Computed values

## P63/mmc Ta2GaC(0001) on F-43m AlP(110)
r2SCAN+rVV10 with HSE06 band edges results
remark: this method failed a lab check: a barrier's change between two metals on one substrate
Schottky barrier height for electrons: 0.47 eV
Schottky barrier height for holes: 1.79 eV

## Te(10-10) covered by ScSb(100)
r2SCAN+rVV10 with HSE06 band edges results
remark: this method failed a lab check: a barrier's change between two metals on one substrate
Schottky barrier height for electrons: 0.45 eV
Schottky barrier height for holes: -0.04 eV

## ZnGeAs<sub>2</sub>(110)/GaAs(110)
HSE results
remark: not checked against measurements
valence band step from GaAs to ZnGeAs<sub>2</sub>: 0.10 eV
conduction band step from GaAs to ZnGeAs<sub>2</sub>: -0.20 eV

## CaGa<sub>4</sub>O<sub>7</sub>(100)/NiO(100) stack
r2SCAN+rVV10 results
W<sub>sep</sub>: 1.93 J/m²
shortest distance across the interface: 1.94 Å
dipole-induced potential shift at the interface: 1.39 eV

## HfSSe on WTeSe
HSE06 with r2SCAN's spin-orbit shift results
computed bandgap of WTeSe: 1.493 eV
computed bandgap of HfSSe: 1.411 eV

## Pna21 ZnCl2(010) on P63/mmc InGaO3(10-10)
r2SCAN+rVV10 with HSE06 band edges results
valence band step from InGaO<sub>3</sub> to ZnCl<sub>2</sub>: -0.82 eV
conduction band step from InGaO<sub>3</sub> to ZnCl<sub>2</sub>: 1.45 eV

## YPb2 on InAlAs2(001)
r²SCAN results
specific interfacial energy: -0.23 J/m²

## Ti<sub>5</sub>Ge<sub>3</sub> contact to 3C-SiC(001)
r2SCAN with HSE06 band edges results
remark: this method failed its lab check
Schottky barrier height for electrons: 0.59 eV
Schottky barrier height for holes: 1.63 eV